First-principles data

- surface reaction CH₃N(CH₂)CH₃* → CH₃N(CH)CH₃* + H* on the Ni-terminated δ-Ni₂Si(100) surface (axes b < a < c): harmonic transition-state theory on r2SCAN+rVV10//rev-vdW-DF2 (remark: the same calculation in rev-vdW-DF2 missed its lab check on barriers) decadic logarithm of the forward rate coefficient in s⁻¹ at 200 °C 5.5, decadic logarithm of the forward rate coefficient in s⁻¹ at 300 °C 6.8, decadic logarithm of the forward rate coefficient in s⁻¹ at 400 °C 7.7, log10(k_rev/s⁻¹) at 300 °C, per site at unit coverages 8.7
- reaction Rh(cod)(Cp)* + O* → Rh(cyclo[CCH2CH2CHCHCH2CH2CH])(Cp)* + OH* on Rh(211), cod: 1,5-cyclooctadiene: harmonic transition-state theory on optB88-vdW//rev-vdW-DF2 (remark: the same calculation in rev-vdW-DF2 missed its lab check on barriers) base-10 logarithm of the per-site forward rate constant in s⁻¹ at 200 °C and unit coverages 6.4, base-10 logarithm of the per-site forward rate constant in s⁻¹ at 300 °C and unit coverages 7.5, base-10 logarithm of the per-site forward rate constant in s⁻¹ at 400 °C and unit coverages 8.2, log10(k_rev/s⁻¹) at 300 °C, per site at unit coverages -7.3
- the reaction H2* → 2 H* on Ru(0001) precovered with 1.3 PhEt per nm², 1.59 nm² cell, PhEt: ethylbenzene: harmonic transition-state theory on rev-vdW-DF2 (remark: this method missed its lab check on clean surfaces' barriers) decadic logarithm of the forward rate coefficient in s⁻¹ at 200 °C 13.0, decadic logarithm of the forward rate coefficient in s⁻¹ at 300 °C 13.1, decadic logarithm of the forward rate coefficient in s⁻¹ at 400 °C 13.1, log10(k_rev/s⁻¹) at 300 °C, per site at unit coverages 7.8, log10(reaction probability per collision from the gas) at 300 °C, site blocking by the layer ignored 0.0
- *Al(N(CH₃)₂)2 + *TiBr₄ → *Al(N(CH₃)₂)2Br + *TiBr₃ step over the Al-terminated γ-TiAl (110) facet: harmonic transition-state theory on r2SCAN+rVV10//rev-vdW-DF2 (remark: the same calculation in rev-vdW-DF2 missed its lab check on barriers; the energy of spin polarization is rev-vdW-DF2's; the program warned about an electronic state; close to its periodic image, so may depend on the cell's size; a lower minimum lies just before the saddle; the slab's lower magnetic state isn't used) base-10 logarithm of the per-site forward rate constant in s⁻¹ at 200 °C and unit coverages 9.3, base-10 logarithm of the per-site forward rate constant in s⁻¹ at 300 °C and unit coverages 9.9, base-10 logarithm of the per-site forward rate constant in s⁻¹ at 400 °C and unit coverages 10.3
- loss of a C atom from CH₃C* to the Mo(110) surface, leaving CH₃* + C*: harmonic transition-state theory on RPBE//rev-vdW-DF2 decadic logarithm of the forward rate coefficient in s⁻¹ at 200 °C -4.9, decadic logarithm of the forward rate coefficient in s⁻¹ at 300 °C -1.9, decadic logarithm of the forward rate coefficient in s⁻¹ at 400 °C 0.3, log10(k_rev/s⁻¹) at 300 °C, per site at unit coverages 0.4
- O atom transfer from adsorbed CO₂ to the Si-terminated (112) surface of tetragonal MoSi₂, leaving CO*: harmonic transition-state theory on optB88-vdW//rev-vdW-DF2 (remark: the same calculation in rev-vdW-DF2 missed its lab check on barriers) decadic logarithm of the forward rate coefficient in s⁻¹ at 200 °C 7.8, decadic logarithm of the forward rate coefficient in s⁻¹ at 300 °C 8.9, decadic logarithm of the forward rate coefficient in s⁻¹ at 400 °C 9.7, log10(k_rev/s⁻¹) at 300 °C, per site at unit coverages 6.5, log10 of the reaction probability per incident gas molecule at 300 °C -0.7
- the reaction SiH2SiH2* → 2 SiH2* on Si-terminated tetragonal WSi2(112): harmonic transition-state theory on optB88-vdW//rev-vdW-DF2 (remark: the same calculation in rev-vdW-DF2 missed its lab check on barriers) decadic logarithm of the forward rate coefficient in s⁻¹ at 200 °C 3.2, decadic logarithm of the forward rate coefficient in s⁻¹ at 300 °C 4.9, decadic logarithm of the forward rate coefficient in s⁻¹ at 400 °C 6.1, log10(k_rev/s⁻¹) at 300 °C, per site at unit coverages 4.9
- surface step CH₃NC(CH₃)NCH* + O* → CH₃NC(CH₃)NC* + OH* on the (111) face of nickel: harmonic transition-state theory on r2SCAN+rVV10//rev-vdW-DF2 (remark: the same calculation in rev-vdW-DF2 missed its lab check on barriers) base-10 logarithm of the per-site forward rate constant in s⁻¹ at 200 °C and unit coverages 0.9, base-10 logarithm of the per-site forward rate constant in s⁻¹ at 300 °C and unit coverages 3.1, base-10 logarithm of the per-site forward rate constant in s⁻¹ at 400 °C and unit coverages 4.7, log10(k_rev/s⁻¹) at 300 °C, per site at unit coverages 1.1